DFT results

(100)-oriented LiBeP surface [P4/nmm], 3.6 Å film by HSE06@PBE → EA 2.03 eV
(11-20)-oriented wurtzite mercury telluride surface [P63mc], 6.9 Å film by PBEsol → EA 3.99 eV [lab value: HgTe (F-43m): electron affinity = 5.5 eV]